rearranged form of amorphous Al2O3 with OH, recoil ejection of H2O from the surface, kick along the outward normal to the group H2O as a whole, which has 1 O-Al bond to the surface and whose O lies 1.98 Å below the highest atom, 1.11 nm² cell at 0 K, one trajectory after a recoil of 1.923 eV | r2SCAN molecular dynamics (remark: may be off, as the trajectory didn't conserve energy well; a learned potential made the glass) | force on H2O at 13.3 fs (positive back toward the surface) 2.16 eV/Å | force on H2O at 31.3 fs (positive back toward the surface) 0.56 eV/Å | force on H2O at 56.8 fs (positive back toward the surface) 0.14 eV/Å | force on H2O at 86.8 fs (positive back toward the surface) 0.15 eV/Å | force on H2O at 122.8 fs (positive back toward the surface) 0.09 eV/Å | force on H2O at 161.8 fs (positive back toward the surface) 0.10 eV/Å